Calculated properties

Q: What does optB88-vdW give for a Cl-for-Te substitution (ClTe) in WMoS3Te (P3m1) (1/4 substitution) (remark: doubtful: it includes the strain energy of another functional's geometry)?
A: The ΔE_sub is -1.05 eV.

Task: estimate the PBE+D3 result for a Br-for-S substitution (BrS) in Sb2STe2 (R3m) (1/7 substitution) (remark: doubtful: it includes the strain energy of another functional's geometry).
Answer: ΔE_sub -0.26 eV

Task: estimate the PBE result for a Sb-for-Ge substitution (SbGe) (3-fold site) in GeSiCSn (R3m) (1/8 substitution).
Answer: ΔE_sub 0.56 eV

Task: estimate the PET-OMAD-S (machine-learned potential) result for a Si-for-As substitution (SiAs) in marcasite-type ruthenium diarsenide (Pnnm) (1/16 substitution).
Answer: ΔE_sub 0.24 eV

Task: estimate the PBEsol result for Pt substituting for Ni in MoNiP (P-62m) (1 in 9).
Answer: ΔE_sub 0.92 eV

Task: estimate the LDA result for a Co-for-Ni substitution (CoNi) (site 2 of 3) in Ni3PtSi4 (Pm) (1/12 substitution) (remark: doubtful: it includes the strain energy of another functional's geometry).
Answer: ΔE_sub -0.38 eV

Q: What does r2SCAN give for a Fe-for-Co substitution (FeCo) in CoNiSi4 (P4/mmm) (1/4 substitution) (remark: doubtful: it includes the strain energy of another functional's geometry)?
A: The ΔE_sub is 0.74 eV.

Task: estimate the r2SCAN result for a Ga-for-Ge substitution (GaGe) in Ru4GeSi3 (R3) (1/4 substitution).
Answer: ΔE_sub -0.17 eV

Q: What does PBE give for a Ge-for-Al substitution (GeAl) in ScAlN2 (R-3m) (1/7 substitution)?
A: The ΔE_sub is 3.81 eV.

Q: What does MACE-MPA-0 (machine-learned potential) give for a Bi-for-Ge substitution (BiGe) in GeSiO4 (P21212) (1/4 substitution)?
A: The ΔE_sub is 4.22 eV.

Task: estimate the SevenNet-l3i5 (machine-learned potential) result for a Fe-for-Ni substitution (FeNi) (site 1 of 2) in CoNi3Si8 (Cmmm) (1/6 substitution).
Answer: ΔE_sub -0.69 eV

Q: What does PBE give for an Au-for-Pt substitution (AuPt) (next to 3 Fe, 1 Mo and 4 Sn) in MoFePt2Sn2 (R3m) (1/8 substitution)?
A: The ΔE_sub is 1.31 eV.

Task: estimate the PBEsol result for a N-for-O substitution (NO) (site 5 of 6) in MgCdZnO3 (P3m1) (1/18 substitution).
Answer: ΔE_sub 4.77 eV

Q: What does MACE-MPA-0 (machine-learned potential) give for a B-for-C substitution (BC) in Si3C2Ge (I-4m2) (1/10 substitution)?
A: The ΔE_sub is 0.49 eV.

Task: estimate the PBE result for an Au-for-Zn substitution (AuZn) in zinc oxide (ZnO) (F-43m) (1/16 substitution) (remark: doubtful).
Answer: ΔE_sub 4.44 eV

Task: estimate the PET-MAD-S 1.6 (machine-learned potential) result for a Cl-for-C substitution (ClC) in Hf2TiCN2 (P3m1) (1/4 substitution).
Answer: ΔE_sub 2.18 eV

Q: What does PET-OMat-S (machine-learned potential) give for Si substituting for Ga (next to 2 Bi and 2 Sb) in Ga4Sb3Bi (P-4m2) (1 in 16)?
A: The ΔE_sub is 0.94 eV.

Task: estimate the MACE-MPA-0 (machine-learned potential) result for Mn substituting for Cd (next to 3 S and 1 Te) in Cd2STe (P3m1) (under +3% of biaxial strain in the (0001) plane (on the ordered crystal's own axes), 1 in 18).
Answer: ΔE_sub 0.42 eV

Q: What does r2SCAN+D4 give for a Zn-for-Cd substitution (ZnCd) (site 4 of 5) in MgCd5Te6 (P3m1) (1/15 substitution) (remark: doubtful: it includes the strain energy of another functional's geometry)?
A: The ΔE_sub is 0.05 eV.

Task: estimate the PBE result for an O-for-N substitution (ON) (site 3 of 4) in YSc2N3 (C2/m) (1/12 substitution).
Answer: ΔE_sub -3.20 eV

Task: estimate the PBEsol result for a Sn-for-Ge substitution (SnGe) (site 4 of 5) in Ge5Si9 (R3m) (1/15 substitution).
Answer: ΔE_sub 0.51 eV

Q: What does PET-MAD-S 1.6+D3(BJ) (machine-learned potential) give for a Cl-for-S substitution (ClS) in 2H-tungsten disulfide (P63/mmc) (+3% biaxial strain in the (0001) plane, 1/16 doping)?
A: The ΔE_sub is 0.73 eV.

Task: estimate the PBE result for a Mg-for-Zn substitution (MgZn) in IGZO (InGaZnO4) (R3m) (1/4 substitution).
Answer: ΔE_sub -2.62 eV

Task: estimate the SevenNet-l3i5 (machine-learned potential) result for a Fe-for-Mn substitution (FeMn) in manganese diboride (MnB2) (P6/mmm) (1/8 substitution) (remark: not the ground state).
Answer: ΔE_sub 0.78 eV